First-principles data

| formula | system | theory | remark | result |
|---|---|---|---|---|
| amorphous multicomponent oxide with In, Ga and Zn cations in a mole ratio of 3:1:2 | O atom (bonded to 2 In and 1 Ga; to 2 In, 1 Ga and 1 Zn without the defect; 3.02 Å from the defect) at an O vacancy (charge +2; the missing O was bonded to 3 In and 1 Zn; nearest metals In at 2.4 Å, In at 2.4 Å, In at 2.4 Å, Zn at 2.9 Å and In at 3.2 Å) | HSE06 on r2SCAN geometries | such values missed their lab check; a learned potential made the glass | quadrupole coupling C_Q of ¹⁷O -3.27 MHz |
| amorphous Ga-Zn-O with Ga:Zn = 2:1 | O atom (bonded to 3 Ga and 1 Zn at 1.90 to 2.16 Å), defect-free, quenched sample 2 | r2SCAN | such values missed their lab check; a learned potential made the glass | quadrupole coupling C_Q of ¹⁷O -1.90 MHz; field-gradient asymmetry η 0.88 |
| amorphous multicomponent oxide with In, Ga and Zn cations in a mole ratio of 2:1:1 | O atom (bonded to 3 In and 1 Zn at 2.05 to 2.23 Å), defect-free, quenched sample 7 | LAK on r2SCAN geometries | such values missed their lab check; a learned potential made the glass | quadrupole coupling C_Q of ¹⁷O 2.76 MHz |
| amorphous In-Zn-O with In:Zn = 5:1 | O atom (bonded to 4 In at 2.11 to 2.26 Å), defect-free, quenched sample 2 | HSE06 on r2SCAN geometries | such values missed their lab check; a learned potential made the glass; the sign means little, as η is near 1 | quadrupole coupling C_Q of ¹⁷O -2.45 MHz |
| amorphous In-Ga-Zn oxide (In:Ga:Zn = 1:1:2) | O atom (bonded to 1 Ga and 2 Zn at 1.84 to 1.94 Å) (the higher in coupling of 2 such), defect-free, quenched sample 6 | HSE06 on r2SCAN geometries | such values missed their lab check; a learned potential made the glass | quadrupole coupling C_Q of ¹⁷O 5.63 MHz |
| a-InGaZnO₄ model prepared by cooling at 3 K/ps | O atom (bonded to 2 In and 1 Ga at 1.80 to 2.31 Å), defect-free, quenched sample 1 | LAK on r2SCAN geometries | such values missed their lab check; a learned potential made the glass | quadrupole coupling C_Q of ¹⁷O 3.39 MHz |
| amorphous In-Ga-O with In:Ga = 1:5 | O atom (bonded to 3 Ga; 3.76 Å from the defect) at interstitial H (charge -1; as a hydroxyl; nearest metals Ga at 2.4 Å, Ga at 2.4 Å, In at 2.5 Å, In at 2.6 Å and Ga at 3.0 Å) | LAK on r2SCAN geometries | such values missed their lab check; a learned potential made the glass; metals trap two of the electrons, and in HSE06 such forms are almost never as stable as charge +1 | quadrupole coupling C_Q of ¹⁷O 2.46 MHz |
| amorphous In-Ga-Zn oxide (In:Ga:Zn = 5:1:3) | O atom (bonded to 4 In; 2.63 Å from the defect) at interstitial H (charge -1; as H on metal; nearest metals In at 1.9 Å, In at 1.9 Å, In at 2.5 Å, In at 2.8 Å and Zn at 3.3 Å) | LAK on r2SCAN geometries | such values missed their lab check; a learned potential made the glass; usually not the lowest form at this charge | quadrupole coupling C_Q of ¹⁷O -2.10 MHz |
| am-Ga₂O₃ | O atom (bonded to 3 Ga at 1.82 to 1.86 Å), defect-free, quenched sample 3 | r2SCAN | such values missed their lab check; a learned potential made the glass | quadrupole coupling C_Q of ¹⁷O 4.90 MHz; field-gradient asymmetry η 0.58 |
| amorphous multicomponent oxide with In, Ga and Zn cations in a mole ratio of 3:2:1 | O atom (bonded to 2 In, 1 Ga and 1 Zn; 2.59 Å from the defect) at an O vacancy holding one H (charge -1; as H on metal; the missing O was bonded to 2 In and 1 Zn; nearest metals In at 2.0 Å, Zn at 2.3 Å, In at 2.5 Å, Ga at 2.8 Å and Ga at 3.4 Å) | HSE06 on r2SCAN geometries | such values missed their lab check; a learned potential made the glass; it may ionize in a larger cell; metals trap two of the electrons, and in HSE06 such forms are almost never as stable as charge +1 | quadrupole coupling C_Q of ¹⁷O -3.57 MHz |
| amorphous multicomponent oxide with In, Ga and Zn cations in a mole ratio of 4:1:1 | O atom (bonded to 4 In; 3.05 Å from the defect) at an O vacancy holding two H (charge 0; as two H on metals; the missing O was bonded to 3 In and 1 Zn; nearest metals In at 2.1 Å, In at 2.1 Å, In at 2.1 Å, In at 3.3 Å and In at 3.8 Å) | LAK on r2SCAN geometries | such values missed their lab check; a learned potential made the glass; includes a lasting rearrangement of the glass | quadrupole coupling C_Q of ¹⁷O -1.36 MHz |
| amorphous multicomponent oxide with In, Ga and Zn cations in a mole ratio of 2:1:2 | O atom (bonded to 2 Ga and 2 Zn at 1.91 to 2.09 Å), defect-free, quenched sample 1 | HSE06 on r2SCAN geometries | such values missed their lab check; a learned potential made the glass | quadrupole coupling C_Q of ¹⁷O -2.98 MHz |
| amorphous multicomponent oxide with In, Ga and Zn cations in a mole ratio of 1:3:2 | O atom (bonded to 3 Ga; 3.30 Å from the defect) at an O vacancy (charge +2; the missing O was bonded to 1 In and 2 Ga; nearest metals Ga at 2.2 Å, In at 2.6 Å, Ga at 3.0 Å, Zn at 3.4 Å and In at 3.5 Å) | r2SCAN | such values missed their lab check; a learned potential made the glass; includes a lasting rearrangement of the glass | quadrupole coupling C_Q of ¹⁷O 5.19 MHz; field-gradient asymmetry η 0.28 |
| amorphous Ga-Zn-O with Ga:Zn = 1:2 | O atom (bonded to 1 Ga and 3 Zn; to 1 Ga and 2 Zn without the defect; 3.05 Å from the defect) at interstitial H (charge -1; as H on metal; nearest metals Zn at 1.6 Å, Zn at 1.7 Å, Zn at 2.9 Å, Ga at 3.0 Å and Zn at 3.2 Å) | LAK on r2SCAN geometries | such values missed their lab check; a learned potential made the glass; usually not the lowest form at this charge | quadrupole coupling C_Q of ¹⁷O 2.87 MHz |
| amorphous multicomponent oxide with In, Ga and Zn cations in a mole ratio of 2:2:1 | O atom (bonded to 2 Ga and 1 Zn; 3.13 Å from the defect) at interstitial H (charge -1; as a hydroxyl; nearest metals Zn at 2.4 Å, Ga at 2.5 Å, In at 2.5 Å, In at 3.0 Å and Ga at 3.2 Å) | r2SCAN | such values missed their lab check; a learned potential made the glass; it may ionize in a larger cell; metals trap two of the electrons, and in HSE06 such forms are almost never as stable as charge +1 | quadrupole coupling C_Q of ¹⁷O 5.65 MHz; field-gradient asymmetry η 0.61 |
| amorphous Ga-Zn-O with Ga:Zn = 1:1 | O atom (bonded to 2 Ga and 2 Zn; 3.96 Å from the defect) at interstitial H (charge -1; as a hydroxyl; nearest metals Ga at 2.5 Å, Ga at 2.5 Å, Zn at 2.5 Å, Zn at 2.6 Å and Zn at 2.8 Å) | r2SCAN | such values missed their lab check; a learned potential made the glass; metals trap two of the electrons, and in HSE06 such forms are almost never as stable as charge +1 | quadrupole coupling C_Q of ¹⁷O 2.20 MHz; field-gradient asymmetry η 0.54 |